Simulation summary

We ran r²SCAN+rVV10 on the band of the O-H stretch of OH bonded to Ru and Si (one mode per cell) at the reacting site after the step O-Ru(C5H5)* + H2O → O-Ru(OH)* + CpH (earlier: RuCp2 binds at O-H and loses Cp as CpH) on α-cristobalite SiO2(101) with 4.9 single silanols per nm² (1.6 nm² cell) (remark: the product may have lower forms) and found that its average length of the bonds undergoing the stretching vibration is 0.969 Å and its interatomic force constant along the bond axis, from the Cartesian Hessian is 46.4 eV/Å².